First-principles data

ωB97M-V//ωB97X-D3(BJ) run on gas-phase ion-pair formation e⁻ + BCl2(StBu) → BCl(StBu)⁺ + Cl⁻ + e⁻ (remark: not checked against measurements) finished: 0 K thermochemical threshold energy = 7.78 eV
PBEsol at r2SCAN's lattice run on Si, C_Si–Clᵢ center, charge +1, C1 symmetry, local vibrational mode: the 3rd highest of 3 finished: harmonic vibrational frequency (64-site supercell, single k-point) = 584 cm⁻¹
ωB97M-V//ωB97X-D3(BJ) run on gaseous Rh(hfac)(C2H4), name: (ethylene)(hexafluoroacetylacetonato)rhodium (remark: not checked against measurements) finished: IP_vert = 8.10 eV, ionization energy (adiabatic) = 7.90 eV, vertical first electron affinity = 1.21 eV, EA (adiabatic) = 1.82 eV, vertical photodetachment energy of the anion = 2.28 eV
RPBE//r2SCAN+rVV10 run on bare GaN(101̄0) slab, etch step (*Cl)2(*N)GaCl → the surface without it + GaCl3(g) (GaCl3 leaving; once the site has reacted with 3 Cl2), 0.99 nm² surface cell (remark: not checked against measurements; it's only for a move to another site) finished: reaction energy (to the adsorbed products, before desorption) = -1.03 eV
optB88-vdW//r2SCAN+rVV10 run on methylated amorphous SiO₂ as a model for SiOCH, with 2.8 Si–CH₃ nm⁻² and 1.4 OH nm⁻², reaction O-H* + Ta(NMe2)5 → O-Ta(NMe2)4* + HNMe2 (Ta(NMe2)5 = pentakis(dimethylamido)tantalum), 1.45 nm² supercell (remark: r2SCAN+rVV10 missed its lab check on barriers; one patch of a glass that a learned potential made; the slab may have a lower form) finished: activation barrier from the adsorbed state = 0.05 eV, ΔE_TS (vs. separated reactants) = -1.16 eV
ωB97X-D3(BJ) run on gaseous S(O)H2⁺, doublet, cation of: dihydridooxosulfur finished: stockholder (Hirshfeld) charge on S = 0.62 e, stockholder (Hirshfeld) charge on O = 0.00 e, charge on each hydrogen atom by Hirshfeld partitioning = 0.19 e, integrated spin density on the S atom (Hirshfeld partitioning) = 0.29, integrated spin density on the O atom (Hirshfeld partitioning) = 0.63, Hirshfeld spin population on each H atom = 0.04
HSE06 on r2SCAN+rVV10 geometries run on tetragonal (P42/nmc) HfO2 with Sb on 18.8% of the cation sites and compensating vacancies on 4.69% of the O sites, stress-free, one quasi-random Hf26Sb6O61 cell (remark: the same calculation in r2SCAN+rVV10 missed its lab check; the tetragonal cell is distorted, and is tetragonal only on average) finished: energy difference from the polar Pca2_1 phase, E − E(Pca2_1) = -14.5 meV per formula unit
DFT-r2SCAN run on beta-Si₃N₄ [P6₃/m, #176], Au_Si center, total spin moment of 2 μB in the +1 charge state and 1 μB in the 0 charge state (remark: the spin is unsure; this method missed its lab check) finished: transition level ε(+/0) measured from the VBM = 0.01 eV, transition level ε(+/0) measured down from the CBM = 4.97 eV
HSE06 on r2SCAN geometries run on amorphous In2O3, In atom (neighbours O at 2.11, 2.12, 2.12, 2.14 and 2.33 Å; nearest metal In at 3.19 Å; 3.94 Å from the defect) at an O vacancy holding one H (charge 0; as H on metal; the missing O was bonded to 3 In; nearest metals In at 2.1 Å, In at 2.5 Å, In at 2.5 Å, In at 3.3 Å and In at 3.6 Å) (remark: not checked against measurements; a learned potential made the glass; it may ionize in a larger cell; this method's Ga and In couplings were 30 to 70% too small in two measured radicals; the isotropic part lacks core polarization; this form is never the stable one in HSE06) finished: ¹¹⁵In isotropic hyperfine coupling constant = 77.8 MHz, smallest-magnitude principal value of the ¹¹⁵In hyperfine tensor = 67.0 MHz, principal value of A(¹¹⁵In) with the second-largest magnitude = 68.1 MHz, ¹¹⁵In hyperfine coupling tensor principal component (largest in magnitude) = 98.3 MHz
DFT-PBEsol run on NaCl-type GaN with 25% Ca and 25% Hf substitution on the cation sublattice, fully relaxed, single Ga₂₄Ca₁₂Hf₁₂N₄₈ SQS (remark: not checked against measurements) finished: unit-cell edge length a = 4.537 Å
HSE06 on r2SCAN geometries run on amorphous InGaZnO₄ cooled from the melt at 3 K/ps, O atom (bonded to 2 In and 2 Zn; 3.24 Å from the defect) at interstitial H (charge +1; as a hydroxyl; nearest metals Ga at 2.5 Å, Zn at 2.7 Å, Zn at 2.7 Å, In at 2.8 Å and Zn at 2.8 Å) (remark: such values missed their lab check; a learned potential made the glass; the sign means little, as η is near 1) finished: C_Q(¹⁷O) = 1.46 MHz
CCSD(T)//ωB97X-D3(BJ) run on gas-phase dissociative ionization e⁻ + SiF2(NEt2) → SiF(NEt2)⁺ + F + 2 e⁻ (remark: not checked against measurements) finished: 0 K thermochemical threshold energy = 13.11 eV
rev-vdW-DF2 run on Ge(100)-(2×1), with one OH and one H on each dimer, and every OH on the same side of the row, band of the Hf-Cl stretch of Cl bonded to Hf (the lower in wavenumber of 2 such; one mode per cell) at the reacting site after the step O-H* + HfCl4 → O-HfCl3* + HCl, 1.3 nm² cell (remark: not checked against measurements; the product may have lower forms) finished: IR intensity per cell from the dynamic dipole normal to the surface = 1.3 km/mol
DD-PBE0 run on a-InGaZnO (In:Ga:Zn = 3:1:1) with one O atom replaced by N, O site with Ga–O = 2.00 Å and In–O = 2.19, 2.32, 2.34 Å before defect formation (remark: a learned potential made the glass; not checked against measurements, and a related check on crystals missed; one site in one model) finished: O vacancy filling energy relative to ½N₂ (q = 0 empty, q = -1 filled, E_F at the CBM, negative if exothermic) = -0.47 eV, O vacancy filling energy relative to ½N₂ (q = +2 empty, q = -1 filled, E_F at the CBM, negative if exothermic) = -0.38 eV
CCSD(T)//ωB97X-D3(BJ) run on the gas-phase ion-pair formation e⁻ + CHF2CF2CH2F → CHF2CF2CH2⁺ (rearranged) + F⁻ + e⁻, parent molecule: 1,1,2,2,3-pentafluoropropane (remark: not checked against measurements) finished: 0 K thermochemical threshold energy = 9.32 eV
DFT-r2SCAN run on amorphous ternary oxide containing indium and zinc in a mole ratio of 1 to 3, Zn atom (neighbours O at 1.88, 1.99, 2.03 and 2.08 Å; nearest metal Zn at 2.94 Å; 3.68 Å from the defect) at an O vacancy (charge +2; the missing O was bonded to 4 In; nearest metals In at 2.2 Å, In at 2.5 Å, In at 2.6 Å, In at 2.6 Å and Zn at 2.9 Å) (remark: such values missed their lab check; a learned potential made the glass) finished: nuclear quadrupole coupling constant C_Q of ⁶⁷Zn = -23.0 MHz, quadrupolar asymmetry = 0.26